DFT-r2SCAN run on K4Cu3NiS5 [Pm] finished: mean atomic volume = 28 Å³ per atom
r2SCAN+U run on CaV2O6 [C2/m] finished: mean atomic volume = 14 Å³ per atom